SnHfO4 (P-421m)
functional: r²SCAN
G_VRH: 101.7 GPa
E_Hill: 263.9 GPa
elastic stiffness constant C11: 270.4 GPa
elastic stiffness constant C12: 186.6 GPa
elastic stiffness constant C13: 156.9 GPa
elastic stiffness constant C33: 434.6 GPa

Ti2W2Cu (Cm)
functional: MACE-MPA-0 (machine-learned potential)
G_VRH: 61.40 GPa
E_Hill: 161.9 GPa
ν (Hill average): 0.318
longitudinal wave speed cL in a polycrystal: 4.500 km/s
transverse elastic wave velocity in the polycrystal: 2.324 km/s
Debye temperature from elastic constants: 311.4 K

NbTa2O6 (P-3m1)
functional: MACE-MPA-0 (machine-learned potential)
remark: doubtful: it relaxed to a cell whose proportions differ from the given one's by over 8%
G_VRH: 63.18 GPa
E_Hill: 177.0 GPa
elastic stiffness constant C11: 382.8 GPa
elastic stiffness constant C12: 246.8 GPa
elastic stiffness constant C13: 270.6 GPa
elastic stiffness constant C33: 334.5 GPa

Sc3C2Br (P-3m1)
functional: PBEsol
G_VRH: 71.41 GPa
E_Hill: 175.2 GPa
elastic stiffness constant C11: 243.6 GPa
elastic stiffness constant C12: 66.47 GPa
elastic stiffness constant C13: 43.29 GPa